Simulation summary

We ran r²SCAN on the (111) intermetallic Ti3Ga surface (Pm-3m) (thickness t = 11.5 Å) and found that its density of states within about 0.2 eV of the Fermi level is 1.308 states/eV per atom. When a (110) slab of intermetallic IrCu (film thickness ca. 8 Å, Miller indices {110} in the underlying tetragonal lattice, Ni substitution at the outermost Cu positions) is calculated with BEEF-vdW, the density of states within about 0.2 eV of the Fermi level is 1.480 states/eV per atom, the spin polarisation near the Fermi level is -8.23 % and the largest spin moment on one atom is 0.408 μB. We ran r²SCAN on the (11-20) intermetallic Ru2RhCo3 surface (P3m1) (thickness t = 5.2 Å) and found that its density of states within about 0.2 eV of the Fermi level is 1.109 states/eV per atom, its spin polarisation near the Fermi level is -21.15 % and its largest spin moment on one atom is 2.149 μB. When the (001) intermetallic Mg8PdAu2 surface (Immm) (thickness t = 12.5 Å) is calculated with r2SCAN+SOC, the density of states within about 0.2 eV of the Fermi level is 0.362 states/eV per atom. When the (010) intermetallic Fe5Ni surface (C2/m) (thickness t = 10.9 Å) is calculated with HSE (remark: not the ground state), the density of states within about 0.2 eV of the Fermi level is 0.296 states/eV per atom, the spin polarisation near the Fermi level is -31.30 % and the largest spin moment on one atom is 3.265 μB. We ran vdW-DF-C09 on the (110) surface of Fe2CoPd3 (P4/mmm) (5.6 Å film) and found that its density of states within about 0.2 eV of the Fermi level is 1.317 states/eV per atom and its largest spin moment on one atom is 3.207 μB. We ran rev-vdW-DF2 on the (11-20) surface of TiNb2N3 (P-6m2) (8.7 Å film) and found that its density of states within about 0.2 eV of the Fermi level is 0.593 states/eV per atom. When the (11-20) facet of LaNiO3 (lanthanum nickel oxide) (R-3c) (thickness t = 8.1 Å) is calculated with r²SCAN, the density of states within about 0.2 eV of the Fermi level is 0.178 states/eV per atom, the spin polarisation near the Fermi level is 52.80 % and the largest spin moment on one atom is 1.034 μB. We ran BEEF-vdW on the (001) surface of ZrNiSi2 (Cmcm) (3.8 Å film) and found that its density of states within about 0.2 eV of the Fermi level is 0.666 states/eV per atom. When the (001) MnP-type FeAs surface (thickness t = 11.8 Å) is calculated with r²SCAN (remark: not the ground state), the density of states within about 0.2 eV of the Fermi level is 0.586 states/eV per atom, the spin polarisation near the Fermi level is -29.11 % and the largest spin moment on one atom is 2.458 μB. We ran r2SCAN+D4 on the (100) facet of LaInO (lanthanum indium oxide) (P4/nmm) (thickness t = 6.1 Å) (remark: doubtful) and found that its density of states within about 0.2 eV of the Fermi level is 0.494 states/eV per atom. We ran r2SCAN+SOC on the (110) intermetallic TaAuAg surface (P4/nmm) (thickness t = 4.0 Å) and found that its density of states within about 0.2 eV of the Fermi level is 0.574 states/eV per atom. When a (110) slab of intermetallic Ta4WRu (slab thickness of about 9 Å) is calculated with HSE12s, the density of states within about 0.2 eV of the Fermi level is 0.580 states/eV per atom. When the (110) intermetallic LiMoOsAl surface (F-43m) (thickness t = 6.4 Å) is calculated with vdW-DF-cx, the density of states within about 0.2 eV of the Fermi level is 0.910 states/eV per atom. When Pd3Te2 (palladium telluride) (R32) is calculated with SG4, the density of states within about 0.2 eV of the Fermi level is 0.340 states/eV per atom. When the (110) intermetallic BaZnIn4 surface (Cmcm) (thickness t = 13.5 Å) is calculated with GGA-PBEsol, the density of states within about 0.2 eV of the Fermi level is 0.436 states/eV per atom.